DFT results

formula; symmetry; system; theory; remark; result; experiment
Ti6BSi2; #189; +3% shear strain between [1-100] and [0001]; PW91; -; density of states at the Fermi level 0.614 states/eV per atom; -
TlP; -; 2D form; r²SCAN; -; density of states at the Fermi level 0.444 states/eV per atom; -
ThCr2Si2-type BaCo2As2; #139; -; r²SCAN; -; "density of states at the Fermi level 0.549 states/eV per atom; spin polarisation near the Fermi level 36.24 %; largest spin moment on one atom 0.660 μB"; -
WTaS2Se2; #156; -; PBE+D3(BJ); -; density of states at the Fermi level 0.486 states/eV per atom; -
SrCuNiAs2; #119; -1.5% uniaxial strain along [100]; GGA-PBEsol; -; "density of states at the Fermi level 0.397 states/eV per atom; energy relative to the unstrained cell 1.546 meV/atom; uniaxial stress, positive in tension -1.588 GPa"; -
Pd2AuAg; C2/m; at 5 GPa; GGA-PBEsol; -; "density of states at the Fermi level 0.562 states/eV per atom; mean Fermi velocity 5.430 10⁵ m/s"; -
Pb2HfNbO6; #123; -; GGA-PBEsol; -; density of states at the Fermi level 0.412 states/eV per atom; -
CoPdSi2; P21; -; GGA-PBE; -; density of states at the Fermi level 0.446 states/eV per atom; -
InP; -; sheet; WC; doubtful; density of states at the Fermi level 0.182 states/eV per atom; -
Pd5AuSn2; #25; at 2.5 GPa; GGA-PBE; -; density of states at the Fermi level 0.400 states/eV per atom; -
L12 FeNi3; #221; +0.5% uniaxial strain along [001]; optB88-vdW; -; "density of states at the Fermi level 0.788 states/eV per atom; spin polarisation near the Fermi level -62.48 %; largest spin moment on one atom 2.841 μB; energy relative to the unstrained cell 0.153 meV/atom; uniaxial stress, positive in tension 0.853 GPa"; unstrained Fe0.25Ni0.75 (Pm-3m): ordered moment = 3.1 μB (single crystal, for Fe, 300 K, atomically ordered, neutron scattering)
Pd3PtGe2Sn2; #6; -; RPBE; -; density of states at the Fermi level 0.237 states/eV per atom; -
rutile NbO2; -; -; RPBE; -; density of states at the Fermi level 0.526 states/eV per atom; -
MoN; #194; -2% biaxial strain in the (0001) plane; PBE+rVV10L; -; "density of states at the Fermi level 0.362 states/eV per atom; energy relative to the unstrained cell 19.42 meV/atom; mean in-plane stress, positive in tension -15.82 GPa"; -
CsYCr2O6; #123; -; GGA-PBE; -; "density of states at the Fermi level 0.279 states/eV per atom; spin polarisation near the Fermi level 100 %; largest spin moment on one atom 1.634 μB"; -
NiZnSn2; #164; -3% biaxial strain in the (0001) plane; r²SCAN; -; "density of states at the Fermi level 0.380 states/eV per atom; mean Fermi velocity 9.052 10⁵ m/s; mean in-plane stress, positive in tension -5.694 GPa"; -
RuNiGa2; #123; -; r²SCAN; -; "density of states at the Fermi level 0.308 states/eV per atom; mean Fermi velocity 5.959 10⁵ m/s"; -
ordered TiGa0.25Al0.75; #47; +1.5% biaxial strain in the (010) plane; r²SCAN; -; density of states at the Fermi level 0.777 states/eV per atom; -
ReMoS2Se2; #156; -; LDA+SOC; -; density of states at the Fermi level 0.505 states/eV per atom; -
ZrPbS; P4/nmm; at 0.5 GPa; r²SCAN; doubtful; density of states at the Fermi level 0.305 states/eV per atom; -
CaGa2; P6/mmm; -; WC; -; "density of states at the Fermi level 0.427 states/eV per atom; mean Fermi velocity 7.251 10⁵ m/s"; -
Cs2CrCl4; I4/mmm; +2% biaxial strain in the (001) plane; GGA-PBE; -; "density of states at the Fermi level 0.114 states/eV per atom; spin polarisation near the Fermi level 100 %; largest spin moment on one atom 3.382 μB; mean in-plane stress, positive in tension 0.707 GPa"; -
CaCoO2; #123; -; GGA-PBE; -; "density of states at the Fermi level 0.764 states/eV per atom; mean Fermi velocity 2.807 10⁵ m/s; spin polarisation near the Fermi level -76.17 %; largest spin moment on one atom 1.799 μB"; -
ordered Hf0.5Ti0.5Si; #26; -; GGA-PBE; doubtful; density of states at the Fermi level 0.250 states/eV per atom; -
ordered Cs0.2Rb0.8; #12; -; GGA-PBE; doubtful; density of states at the Fermi level 0.875 states/eV per atom; -
WBiI; P-6m2; -; GGA-PBEsol; -; density of states at the Fermi level 0.939 states/eV per atom; -
CaF2-type NiSi2; -; -; GGA-PBEsol; -; "density of states at the Fermi level 0.291 states/eV per atom; mean Fermi velocity 6.713 10⁵ m/s"; -
WReS2Se2; #187; at 4 GPa; optB88-vdW; doubtful; density of states at the Fermi level 0.396 states/eV per atom; -
Ni2AuSn; #225; -; r²SCAN; -; "density of states at the Fermi level 0.496 states/eV per atom; mean Fermi velocity 7.189 10⁵ m/s; shear modulus (Hill average) 29.28 GPa; Young's modulus (Hill average) 82.98 GPa; elastic constant C11 175.2 GPa; elastic constant C12 161.9 GPa"; -
δ′-Ti2N; #141; +3% biaxial strain in the (001) plane; DFT-LDA; -; density of states at the Fermi level 0.516 states/eV per atom; -
PdPtGe2; #99; -; GGA-PBE; -; "density of states at the Fermi level 0.160 states/eV per atom; mean Fermi velocity 9.484 10⁵ m/s"; -
TiSnSe4; P2/m; -; GGA-PBE; -; density of states at the Fermi level 0.319 states/eV per atom; -